formula  system  method  remark  formation energy E_f of the defect with charge +2 for a Fermi level at the top of the valence band [eV]  formation energy E_f of the defect with charge +1 for a Fermi level at the top of the valence band [eV]  formation energy E_f of the defect with charge 0 for a Fermi level at the top of the valence band [eV]  formation energy E_f of the defect with charge -1 for a Fermi level at the top of the valence band [eV]  formation energy E_f of the defect with charge -2 for a Fermi level at the top of the valence band [eV]
wurtz-stannite Li₂CdSiS₄  vacant S site, 4b position, fractional coordinates 0.22, 0.83, 0.88, optimal growth conditions for forming the defect  r2SCAN with HSE06 band edges  further charges may be stable  -1.53  0.09  1.76  5.24  9.15